DFT results

| compound | space group | case | theory | remark | result |
|---|---|---|---|---|---|
| MnTl₂Cl₂Br₄(101) | I4/mmm, #139 | 5.7 Å film | r²SCAN+rVV10 | - | highest spin magnetic moment among all atomic sites 3.106 μ_B |
| HoSF(100) | P4/nmm, #129 | 3.7 Å film | EV93 | - | highest spin magnetic moment among all atomic sites 3.791 μ_B |
| MnS2 | R-3m | sheet, 1 layer | r²SCAN+rVV10 | - | highest spin magnetic moment among all atomic sites 3.103 μ_B; atomic orbital magnetic moment (most magnetic element) 0.003 μ_B |
| FeInCu₂Se₄(100) | I4̄2m, #121 | 11.3 Å film | DFT-HSE06 | - | highest spin magnetic moment among all atomic sites 3.813 μ_B |
| Ca4O3F2 | C2/m | N substituting for O (6-fold site), 1 in 9 | DFT-PBEsol | doubtful: two programs disagree under PBEsol | highest spin magnetic moment among all atomic sites 0.753 μ_B |
| NiInO₃ | R3c, #161 | - | HISS | - | highest spin magnetic moment among all atomic sites 1.286 μ_B |
| MnAu8Cu2 | C2/m | (001) surface, 12.1 Å film | DFT-HSE06 | doubtful: the result may have an error that comes from the set-up or the analysis | highest spin magnetic moment among all atomic sites 4.479 μ_B |
| KTbS2 | R-3m | - | HISS | - | highest spin magnetic moment among all atomic sites 5.987 μ_B |
| V₂Sc₂O₇ | C2/m, #12 | - | DFT-HSE06 | - | highest spin magnetic moment among all atomic sites 0.872 μ_B |
| Nb₂AlScO₈ | Cm, #8 | neutral O monovacancy (site 3 of 8), 36-atom cell | DFT-HSE06 | doubtful: the result may have an error that comes from the set-up or the analysis | highest spin magnetic moment among all atomic sites 0.628 μ_B |
| CrAsTe | Pca2₁, #29 | - | DFT (LDA) | - | highest spin magnetic moment among all atomic sites 3.361 μ_B |
| double perovskite IrZnLa₂O₆(010) | - | 5.7 Å film | DFT-HSE06 | - | highest spin magnetic moment among all atomic sites 0.526 μ_B |
| VMgO₂ | I4₁/amd, #141 | - | r²SCAN+D3(BJ) | - | highest spin magnetic moment among all atomic sites 2.284 μ_B |
| trirutile-type Ta₂NiO₆(100) | - | 4.7 Å film | r²SCAN+rVV10 | - | highest spin magnetic moment among all atomic sites 1.665 μ_B |
| NaBiHf2O6 | C2/m | V substituting for Hf, 1 in 6 | DFT-HSE06 | doubtful: differences from other cells or methods may come from unequal k-meshes, smearings or other settings | highest spin magnetic moment among all atomic sites 0.770 μ_B |
| ordered In₀.₈Ga₀.₂As | Cm, #8 | neutral In monovacancy (site 4 of 4), 30-atom cell | r²SCAN0 | - | highest spin magnetic moment among all atomic sites 0.281 μ_B |